Compound	Space group	Case	Method	Frequency of the lowest Γ-point optical mode (negative values denote imaginary frequencies) [cm^-1]
triclinic BaCu2GeS3Se	P1	-	DFT-PBEsol	36.50
orthorhombic Co2HfZnZr	Imm2	-	HSE12s	76.82
orthorhombic MoPt2	Immm	uniaxially strained by -1% along [010]	DFT (r2SCAN)	110.6
WC-type niobium(III) nitride	-	under +1.5% shear between [11-20] and [1-100]	DFT-PBEsol	522.5
CdSnN2	I-42d	-	WC	98.01
rhombohedral NaPSe2	R-3m	-	DFT (LDA)	94.91
tetragonal MgPt2SrZn	I-4m2	-	PET-OMAD-S (machine-learned potential)	79.51
cubic BCo3Hf	Pm-3m	-	hybrid DFT (HSE06)	140.6